First-principles data

| Compound | Case | Method | Remark | Energy relative to the polar o-phase (Pca2_1) film [meV per formula unit] |
|---|---|---|---|---|
| HfO$_{2}$ (polar orthorhombic Pca2₁) doped with Mg on 6.25% of the cation sublattice and charge-balanced by vacancies on 3.12% of O sites | clamped to the polar phase's (111) plane at 0% biaxial strain, in its own lowest orientation, one quasi-random Hf30Mg2O62 cell | DFT (LDA) | not checked against measurements | 0.0 |
| Gd-doped monoclinic Hf$_{0.5}$Zr$_{0.5}$O$_{2}$ (P21/c) with Gd on 6.25% of cation sites and charge-compensating vacancies on 1.56% of O sites | clamped to the polar phase's (001) plane at +2% biaxial strain, in its own lowest orientation, one quasi-random Hf15Zr15Gd2O63 cell | DFT (LDA) | not checked against measurements | -62.3 |
| Ti-doped tetragonal HfO$_{2}$ (P42/nmc) with 12.5% of the cation sites substituted | clamped to the polar phase's (111) plane at 0% biaxial strain, in its own lowest orientation, one quasi-random Hf28Ti4O64 cell | DFT (LDA) | the same calculation in r2SCAN+rVV10 missed its lab check; the tetragonal cell is distorted, and is tetragonal only on average | 37.3 |
| P21/c ZrO$_{2}$ with N substituting on 3.12% of anion sites, charge-balanced by O vacancies at 1.56% site concentration | clamped to the polar phase's (001) plane at +2% biaxial strain, in its own lowest orientation, Zr32O61N2 cell | DFT-PBEsol | not checked against measurements | -88.5 |